formula & space group & case & functional & remark & maximum zone-center phonon frequency (no LO-TO splitting) [cm-1] & experimental value \\
\hline
intermetallic Ni$_{3}$In$_{2}$Ag & P6/mmm, No. 191 & - & DFT-PBEsol & without LO-TO splitting & 250 & - \\
RbRhTe2 & R-3m & - & PET-OMat-S (machine-learned potential) & without LO-TO splitting & 193 & - \\
cadmium zirconium oxide Cd$_{2}$ZrO$_{4}$ & Imma, No. 74 & in the unit cell of Mg$_{2}$ZrO$_{4}$ & DFT-PBEsol & without LO-TO splitting & 779 & - \\
lithium silver tantalum selenide LiAgTa$_{2}$Se$_{6}$ & R3, No. 146 & - & MACE-MPA-0 (machine-learned potential) & without LO-TO splitting & 257 & - \\
rock-salt CNb & - & +1.5% [111] uniaxial strain & MEAM (force field) & without LO-TO splitting & 534 & unstrained CNb (Fm-3m): zone-centre TO phonon = 17 THz (zone-centre optical mode, TO and LO not distinguished) \\
Cr$_{2}$GeSiY & I4mm, No. 107 & - & HSE12s & not the ground state; doubtful; without LO-TO splitting & 348 & - \\
intermetallic NbW & Cmmm, No. 65 & - & PET-OMAD-S (machine-learned potential) & without LO-TO splitting & 221 & - \\
potassium tantalum bismuth oxide K$_{3}$Ta$_{2}$BiO$_{9}$ & P$\bar{3}$m1, No. 164 & under biaxial strain of +2.25% in the (0001) plane & hybrid DFT (HSE06) & without LO-TO splitting & 854 & - \\
MoPt2Ni & P4/mmm & - & MACE-MPA-0 (machine-learned potential) & without LO-TO splitting & 184 & - \\
magnesium cadmium mercury telluride MgCdHg$_{2}$Te$_{4}$ & I$\bar{4}$2m, No. 121 & - & PET-OMAD-S (machine-learned potential) & without LO-TO splitting & 236 & - \\
WGe2 & I4/mmm & -1% biaxial strain in the (001) plane & DFT (r2SCAN) & without LO-TO splitting & 271 & - \\
zirconium niobium arsenide ZrNbAs$_{2}$ & P$\bar{6}$m2, No. 187 & - & PET-OMat-S (machine-learned potential) & without LO-TO splitting & 262 & - \\
CrB-type BNi & - & - & DFT-PBEsol & without LO-TO splitting & 792 & - \\
magnesium cadmium oxide Mg$_{3}$CdO$_{4}$ & Pmmm, No. 47 & - & DFT-PBEsol & without LO-TO splitting & 570 & - \\
Li3Sc3Ag3Al2Ga & Imm2 & -0.5% biaxial strain in the (001) plane & PET-MAD-S 1.6 (machine-learned potential) & without LO-TO splitting & 389 & - \\
zinc aluminum tin phosphide ZnAl$_{2}$SnP$_{4}$ & I$\bar{4}$2m, No. 121 & - & DFT-PBEsol & without LO-TO splitting & 423 & - \\